Calculated properties

EAM (force field) run on Fe2PtPd9 (P4/mmm) finished: elastic constant C44 = 85.67 GPa
PET-MAD-S 1.6 (machine-learned potential) run on YGaN2 (R-3m) finished: elastic constant C44 = 70.79 GPa, Poisson's ratio (Hill average) = 0.354, longitudinal speed of sound in a polycrystal = 6.385 km/s, transverse speed of sound in a polycrystal = 3.033 km/s, elastic Debye temperature = 444.7 K